Computed values

the second intermediate in the aqueous cleavage of the Si-Ge bond of Si(OSiH3)3-GeH3 (a cluster model of SiGe under its native oxide) by OH⁻, 3 further explicit waters, etchant at 1 mol/L, associative path; at this point: with the bond broken and a new group on the center
functional: ωB97M-V/SMD//B3LYP-D4
IAO charge on the central Si atom: 1.94 e
IAO atomic charge on the departing Ge atom: -0.42 e

low quartz (silicon dioxide), Cu interstitial, charge 0, spin 1/2, about C2 symmetry, nucleus: Si with 4 O at 1.64 to 1.71 Å and 1 Cu at 2.33 Å, 2.33 Å from the atom with the most spin
functional: HSE06
remark: this charge is never the stable one; the isotropic part lacks core polarization
isotropic part of the ²⁹Si hyperfine tensor: -247 MHz
silicon-29 dipolar hyperfine coupling constant (A∥ − A_iso)/2: -18.1 MHz

one Pt atom on free-standing graphene with a four-atom hole (one C and its three neighbours)
functional: r2SCAN+rVV10
remark: this method missed its lab check
binding energy at the global-minimum site with respect to the free atom, positive if bound: 5.66 eV
relative energy of the deepest site (zero: Pt atom in its bulk): 0.45 eV
ΔE at the most stable site, relative to an adatom on the defect-free sheet: -3.91 eV

surface reaction cyclo[CH(O)CH2CHCHCHCHCH2CH](ads) → cyclo[C(O)CH2CHCHCHCHCH2CH](ads) + H(ads) on Cu(111)
functional: rev-vdW-DF2
remark: not checked against measurements
reaction energy relative to isolated adsorbed species, without coadsorbate interactions: -0.34 eV

2nd TS for Si-Ge cleavage with NH2O⁻(aq) as the etching species and the Si(GeH3)(OH)2-GeH3 cluster standing in for SiGe, 3 further explicit waters, etchant at 1 mol/L, associative path; at this point: Si-Ge breaks
functional: B3LYP-D4/C-PCM
Si(central)–Ge(leaving) bond length: 3.046 Å
imaginary frequency magnitude: 83 1/cm

Si-terminated tetragonal MoSi2(112) surface with one Si atom at 4.4 Å depth replaced by Ga
functional: rev-vdW-DF2
height of Ga relative to the top atomic plane of the clean surface: -4.33 Å
off-center displacement of Ga: 0.04 Å
distance between Ga and the closest Si atom: 2.62 Å
distance between Ga and the closest Mo atom: 2.64 Å
Ga Bader charge: 0.11 e
Δr_max (host atoms): 0.06 Å

Si–C cleavage reaction of Si(OH)3-CH2SiH3 (a cluster modeling SiC or SiCO) with HF in water, microsolvated by 2 additional H2O, c(etchant) = 1 mol/L, dissociative path
functional: ωB97M-V/C-PCM//B3LYP-D4
remark: this method missed its lab check
relative Gibbs energy of the pre-reactive complex (25 °C, separated reactants as zero): 24.6 kJ mol⁻¹
Gibbs energy of the first transition state relative to the separated reactants (Si-C breaks and 2 H transfers, 25 °C): 164.3 kJ/mol
Gibbs free energy of the intermediate (bond cleaved, nothing in its place) relative to the separated reactants at 25 °C: 127.1 kJ mol⁻¹
relative Gibbs energy of TS2 at 25 °C (forming Si–F bond, 2 H transfers, separated reactants = 0): 148.8 kJ mol⁻¹
ΔG of the product complex vs. separated reactants (25 °C): -82.9 kJ mol⁻¹

bare TiN(100), surface Ti atom (bonded to 5 N, and to S of the adsorbate; 0.1 Å below the adsorbate-free surface's top heavy atom) beside intact adsorbed BuSH, coverage 0.86 per nm²
functional: r2SCAN ΔSCF on r2SCAN+rVV10 geometries
remark: its lab check passed, but had no case like this; its calibration, in a metal, may not carry over
Ti 2p3/2 core-electron binding energy (CEBE) from EF on a scale anchored to one measured line: 454.81 eV

wz-AlN:Ca,Hf with 4.17% Ca and 4.17% Hf as percentages of all cation sites, single-domain, fully relaxed Al44Ca2Hf2N48 supercell, one special quasi-random structure
functional: PBEsol
remark: the same calculation in r2SCAN+rVV10 missed its lab check
d33: 8.6 pm/V
d31: -3.4 pm/V
d15: -3.4 pm/V
d33,f piezo coefficient of a clamped thin film (c-axis direction): 6.00 pm/V

thermal ALD of Mo on Mo(111) using MoOCl4 and H2, doses: 10 Pa for 2 s then 100 Pa for 10 s, with 5 s purges
functional: a mean-field microkinetic model on r2SCAN+rVV10//rev-vdW-DF2 (worse than guessing on published processes)
remark: this model missed its lab check; etching; that may be false, as this functional puts deposition too far uphill
net growth per cycle (GPC) of Mo at 300 °C: -0.46 atoms/nm²
net growth per cycle (GPC) of Mo at 400 °C: -0.65 atoms/nm²

reaction GeF2Cl2(g) → GeF2Cl(g) + Cl(g)
functional: B2GP-PLYP-D3(BJ)//ωB97X-D3(BJ)
remark: not checked against measurements
bond dissociation energy at 0 K: 3.90 eV

Si–C bond cleavage by aqueous HF2⁻ in the low-k organosilicate cluster model Si(CH3)2(OH)-CH3, 3 further explicit waters, etchant at 1 mol/L, an alternative to the lowest path found, dissociative path
functional: DLPNO-CCSD(T)/CBS//B3LYP-D4 plus ωB97M-V/SMD solvation
remark: this method missed its lab check; rough, as a constrained structure stands in for a saddle
Gibbs free energy barrier at 25 °C (largest rise from the reactants or any preceding minimum): 189.5 kJ mol⁻¹

InGaZnO4 (P2/m), Sn on In's site next to a vacancy of Zn, Ga and Zn ordered in rows, charge 0, spin 1/2, on the In site with 6 O at a mean 2.19 Å, about C1 symmetry, nucleus: O with 2 Ga at 1.89 to 1.91 Å and 1 Zn at 2.04 Å, 2.71 Å from the atom with the most spin
functional: DD-PBE0 on HSE06 geometries
remark: this charge is never the stable one
¹⁷O Fermi contact term: -2.65 MHz
¹⁷O axial hyperfine parameter b with A∥ = a + 2b: -5.86 MHz
CQ(¹⁷O): 4.60 MHz
spin density integrated over the atom's Voronoi cell: 0.029 electrons

the reaction CH3NH* → CH2NH* + H* on Ru(10-11)
functional: harmonic transition-state theory on optB88-vdW//rev-vdW-DF2
remark: the same calculation in rev-vdW-DF2 missed its lab check on barriers
log10 of the rate constant of the forward reaction in s⁻¹ at 200 °C: 7.3
log10 of the rate constant of the forward reaction in s⁻¹ at 300 °C: 8.2
log10 of the rate constant of the forward reaction in s⁻¹ at 400 °C: 8.9
log10(k_rev/s⁻¹) at 300 °C, per site at unit coverages: 4.1

Si(100)-(2×1), with one H on each dimer atom, reaction Si-H* + AlMe2Cl → Si-AlMeCl* + CH4 (ligand exchange on a hydrogen-ended surface), 1.18 nm² cell
functional: transition-state theory on HSE06-D3(BJ)//r2SCAN+rVV10 with a ωB97M-V cluster correction
remark: not checked against measurements
log10 of the reaction rate per free site (s⁻¹) from the gas phase at 1 Torr and 100 °C: -11.4
log10 of the reaction rate per free site (s⁻¹) from the gas phase at 1 Torr and 200 °C: -8.9
log10 of the reaction rate per free site (s⁻¹) from the gas phase at 1 Torr and 300 °C: -7.3
log10 of the reaction rate per free site (s⁻¹) from the gas phase at 1 Torr and 400 °C: -6.1
log10 surface reaction rate constant (s⁻¹, from the adsorbed state, 100 °C): -7.7
log10 surface reaction rate constant (s⁻¹, from the adsorbed state, 200 °C): -3.6

an adlayer of SiH on Ni/Si-terminated NiSi(111), 1.16 nm² cell
functional: optB88-vdW//rev-vdW-DF2
remark: not checked against measurements
mean reaction energy per adsorbate for forming the adlayer from SiH4(g) and H2(g), at 0.9 nm⁻²: -0.86 eV
mean reaction energy per adsorbate for forming the adlayer from SiH4(g) and H2(g), at 2.6 nm⁻²: -0.85 eV
mean reaction energy per adsorbate for forming the adlayer from SiH4(g) and H2(g), at 7.8 nm⁻²: -0.38 eV
mean reaction energy per adsorbate for forming the adlayer from SiH4(g) and H2(g), at 10.4 nm⁻²: -0.33 eV
mean reaction energy per adsorbate for forming the adlayer from SiH4(g) and H2(g), at 12.1 nm⁻²: -0.22 eV

aqueous cleavage of the Sn-O bond of Sn(CH3)(OH)2-OSn(OH)2CH3 (a cluster model of a tin-oxo resist) by two HF, explicit solvation by 3 extra waters, 1 molar etchant in preassociated form, bond from metal to entering group formed first
functional: ωB97M-V/C-PCM//B3LYP-D4
remark: this method missed its lab check; no saddle was found, so a constrained structure stands in for it; includes the metal's uptake of water; the metal may hold too few waters; forms with a further bridge, which can be much lower, were left out
ΔG‡ for Sn-F bond formation via TS3 measured from the separated reactants at 25 °C: -22.1 kJ mol⁻¹

FeAl6 (Cmcm), r2SCAN structure, axes b < a < c
functional: LAK + Boltzmann transport with a constant relaxation time
remark: the same calculation in r2SCAN missed its lab check on Hall coefficients for a constant mean free path; a component's sign depends on the scattering that is assumed; so anisotropic that a polycrystal's value can lie far from the mean
weak-field ordinary Hall coefficient at 295 K with the magnetic field along the a axis: 0.038 ×10⁻¹⁰ m³/C
ordinary low-field Hall coefficient RH for B ∥ b at 295 K (negative for electrons): 4.61 ×10⁻¹⁰ m³/C
low-field ordinary RH (295 K, H ∥ c): 23.6 ×10⁻¹⁰ m³/C
orientation-averaged normal Hall coefficient at 295 K (low field, negative for n-type conduction): 9.43 ×10⁻¹⁰ m³/C

F_O in a-Ga2O3, relative to half a molecule each of F2 and O2, electron chemical potential at the CBM, O site originally bonded to Ga at 1.82, 1.84 and 1.89 Å
functional: HISS
remark: a learned potential made the glass; not checked against measurements; one site in one model; the ion has left its site, so it's more like an interstitial near a neutral vacancy
E^f (q = -1): 0.52 eV

dimerized Si0.5Ge0.5(100) (2×1) precovered with one H per dimer atom and loaded with an additional 0.8 HCl per nm², recoil ejection of GeH2 from the surface, kick along the outward normal to the group GeH2 as a whole, which has 1 Ge-Si and 1 Ge-Ge bonds to the surface and whose Ge lies 1.76 Å below the highest atom, 1.22 nm² cell at 0 K
functional: HSE06 on r2SCAN geometries
remark: not checked against measurements
energy cost of removing a neutral GeH2 group with both fragment and surface held rigid: 4.34 eV

splitting of the Ge-H bond of the SiGe model compound Ge(SiH3)F2-H by the F⁻ anion in water, 3 additional explicit H₂O, etchant at 1 mol L⁻¹, associative reaction path
functional: ωB97M-V/SMD//B3LYP-D4
remark: this method missed its lab check; ωB97M-V's barriers for Ge and SiGe are far above those from measured etch rates
Gibbs free energy barrier at 25 °C (largest rise from the reactants or any preceding minimum): 138.2 kJ mol⁻¹
base-10 logarithm of the per-bond Eyring rate in s⁻¹ at 25 °C and an etchant concentration of 1 mol L⁻¹: -11.4
log k2 (Eyring, per bond, k2 in M⁻¹ s⁻¹, 25 °C, infinite dilution): -11.4

wurtzite Al0.75Sc0.25N with Ga on 8.33% of the cation sites, (0001) film at -1% biaxial strain, one quasi-random Al32Sc12Ga4N48 cell, single domain
functional: PBEsol
remark: not checked against measurements
stiffness matrix element C11: 319 GPa
stiffness matrix element C12: 153 GPa
stiffness matrix element C13: 128 GPa
stiffness matrix element C33: 259 GPa
stiffness matrix element C44: 89 GPa

the transition state of the gas-phase addition MoO2I2 + SiH4 → MoH(O)(SiH3O)I2, singlet path
functional: ωB97X-D3(BJ)
imaginary frequency magnitude: 356 1/cm
length of the extra molybdenum-silicon bond connecting the two reaction partners: 2.81 Å
MBO of the extra Mo–Si bond between the two reactants: 0.27
Hirshfeld group charge Q of the atoms originating from the first reactant: -0.07 e

clean W(110), C atom (bonded to 3 H and N; one of 2 alike) of intact adsorbed SiMe3(NMe2), 0.88 nm⁻² coverage
functional: r2SCAN on r2SCAN+rVV10 geometries
initial-state Bader charge of C (no core hole): 0.24 e
Bader charge of C with the core hole (hole charge included): -0.81 e
ΔN_Bader of the adsorbate (core-hole state minus ground state, overestimates charge transfer): 0.46